DFT-PBEsol gives ordered Sr0.5Ca0.5Cd2As2 in C2/m, No. 12 a formation enthalpy of -0.6 eV per atom.